crystal; symmetry; case; theory; remark; result
zirconium disulfide; -; atomically thin sheet, untwisted bilayer, S over a subsurface S site of the other layer; HSE; -; calculated smallest direct gap 2.530 eV
InS; -; sheet, two layers, turned 180°, S over a hollow; HSE03; -; calculated smallest direct gap 2.072 eV
BiSbSe2Te; -; sheet, two layers, turned 180°, Se over Te; r2SCAN+D3(BJ); doubtful; electron affinity 4.6 eV
PdNiGe2; Pmc2_1; -; r²SCAN; -; density of states within about 0.4 eV of the Fermi level 0.263 states/eV per atom
CuPt-ordered GaP0.5As0.5; R3m; -; GGA-PBEsol; -; mean electron effective mass 0.08 electron masses
InBSb2; P-4m2; -; r²SCAN; -; formation energy 0.3 eV per atom
WSSe; -; atomically thin sheet, 180°-twisted bilayer, Se-on-S stacking; r²SCAN; doubtful; electron affinity 4.7 eV
Ga2Al2AsP2Sb; Pm; -; PBE+D3(BJ); -; hole mass (harmonic mean over directions) 0.192 m_e